First-principles data

- the aqueous oxidation of the Si-Si bond of Si(OH)3-SiH3 (a cluster model of silicon) by peracetic acid with HF, 3 further explicit waters, etchant at 1 mol/L, its parts already together, multistep oxidation: PBE0-D3(BJ)/SMD//B3LYP-D4 (remark: this method missed its lab check; the change with temperature is unreliable) log10 of the reaction rate per bond in 1/s from the Eyring equation at 80 °C with the preassociated etchant complex at 1 M 1.1
- Ru(0001)-(2×2)-O (0.25 ML, hcp sites), tricarbonyl(trimethylenemethane)ruthenium adsorbed, supercell area 1.01 nm², p_gas = 10 Pa: transition-state theory on rev-vdW-DF2//r2SCAN+rVV10 (remark: not checked against measurements) log10 θeq of the intact molecule at 250 °C, neglecting reactions 0.0
- amorphous InGaZnO4 (cooled at 270 K/ps), In atom (neighbours O at 2.02, 2.10, 2.12, 2.14 and 2.43 Å; nearest metal Zn at 2.89 Å; 2.45 Å from the defect) at an O vacancy (charge +2; the missing O was bonded to 2 In and 1 Zn; nearest metals Zn at 2.0 Å, In at 2.5 Å, In at 2.6 Å, Zn at 2.8 Å and Zn at 3.0 Å): LAK ΔSCF on r2SCAN geometries (remark: not checked against measurements; a learned potential made the glass; includes a lasting rearrangement of the glass; without the cell's charged background, about 0.2 eV higher per unit of positive charge) indium 3d core-level binding energy minus its mean value in the film without defects 0.16 eV
- dissociative electron capture by gaseous PCl2(NCO) to give PCl(NCO)⁻ and atomic chlorine: B2GP-PLYP-D3(BJ)//ωB97X-D3(BJ) (remark: not checked against measurements) Eth (thermochemical, 0 K) 1.57 eV